Calculated properties

BaMnN3, (100)-oriented film, ≈8-Å-thick layer with the outermost Mn substituted by Tc, indices in the ordered crystal's lattice basis | PBEsol | mean NN distance 1.754 Å | thickness between the outermost atoms 7.119 Å | distance from a substituted site to the nearest host atom in the film 1.784 Å
AuSn4(110) surface (I4_1/a, No. 88), 6.6 Å thick film | r2SCAN | mean NN distance 2.842 Å | slab thickness between the outermost nuclei 5.291 Å | shortest interatomic contact 2.783 Å
BaNiAuP(100) surface (P4/nmm, No. 129), 7.7 Å thick film | r2SCAN | mean NN distance 2.571 Å | slab thickness between the outermost nuclei 6.059 Å | shortest interatomic contact 2.146 Å
AgCuAl(100) surface (I4mm, No. 107), 6.3 Å thick film | r2SCAN | mean NN distance 2.536 Å | slab thickness between the outermost nuclei 4.625 Å | shortest interatomic contact 2.440 Å